First-principles data

r2SCAN+rVV10 run on OH-terminated α-Al₂O₃(0001) with terminal and bridging OH densities of 5.1 and 5.1 nm⁻², respectively, surface Al atom (bonded to 4 O, and to O of the adsorbate; 1.6 Å below the adsorbate-free surface's top heavy atom) beside intact adsorbed EtOH, 0.73 nm⁻² coverage (remark: a bond of the surface opens) finished: shortest bond length Al-O = 1.73 Å, longest bond length Al-O = 1.93 Å, bond length Al-O (to the adsorbate) = 1.99 Å